Simulation summary

orthorhombic K5Na3Pt4As8 (Amm2, No. 38) / r2SCAN+rVV10 / magnetization M 0.0 Bohr magnetons per atom
SrSnO3 (R-3) / r2SCANh / magnetization M 0.0 Bohr magnetons per atom
trigonal Cs2TaVBr6 (P-3m1, No. 164) / r2SCAN+U+rVV10 / magnetization M 0.0 Bohr magnetons per atom
YCo3 (R-3m) / r²SCAN / magnetization M 1.0 Bohr magnetons per atom [experiment: saturation moment per atom 0.38 μB (crystalline, average Co moment)]
monoclinic Ca(HSO4)2·H2O (P2/c, No. 13) / r2SCAN+rVV10 / magnetization M 0.0 Bohr magnetons per atom
rhombohedral BeB4ON4 (R3m, No. 160) / r²SCAN / magnetization M 0.0 Bohr magnetons per atom
trigonal LiSAF (P312, No. 149) / r2SCAN0 / magnetization M 0.0 Bohr magnetons per atom
rhombohedral GaCrF6 (R-3, No. 148) / GGA-PBE / magnetization M 0.4 Bohr magnetons per atom
rhombohedral TlAg3O3 (R-3c, No. 167) / r²SCAN / magnetization M 0.0 Bohr magnetons per atom
orthorhombic AgTaI6 (C222_1, No. 20) / r2SCAN+rVV10 / magnetization M 0.0 Bohr magnetons per atom
orthorhombic CsCr5Se8 (Immm, No. 71) / r²SCAN / magnetization M 0.0 Bohr magnetons per atom
α-V3S / r²SCAN / magnetization M 0.0 Bohr magnetons per atom
rhombohedral LiRuMoO6 (R3, No. 146) / r²SCAN / magnetization M 0.0 Bohr magnetons per atom
Mn3SeS2 (Immm) / r²SCAN / magnetization M 0.0 Bohr magnetons per atom
hexagonal Mn3Fe2Si3 (P6_3/mcm, No. 193) / r²SCAN / magnetization M 1.6 Bohr magnetons per atom
orthorhombic LaBiFe2O6 (Imm2, No. 44) / r2SCAN+U / magnetization M 0.0 Bohr magnetons per atom
orthorhombic iron dinitride (Pnnm, No. 58) / r²SCAN / magnetization M 0.6 Bohr magnetons per atom
tetragonal KCrS (P4/nmm, No. 129) / r²SCAN / magnetization M 0.0 Bohr magnetons per atom
monoclinic Li9Sn2Si (P2/m, No. 10) / r²SCAN / magnetization M 0.0 Bohr magnetons per atom
tetragonal Mn2NiPd (P4/mmm, No. 123) / GGA-PBE / magnetization M 0.0 Bohr magnetons per atom
orthorhombic CsTl2MnS4 (Amm2, No. 38) / GGA-PBE / magnetization M 0.2 Bohr magnetons per atom
rhombohedral K2V(BO3)2 (R-3m, No. 166) / r2SCAN+rVV10 (remark: the magnetic order is undecided) / magnetization M 0.1 Bohr magnetons per atom
monoclinic Cs3CoO3I (P2_1/m, No. 11) / r2SCAN+U+rVV10 / magnetization M 0.0 Bohr magnetons per atom
hexagonal lithium peroxide (P-62m, No. 189) / r²SCAN / magnetization M 0.0 Bohr magnetons per atom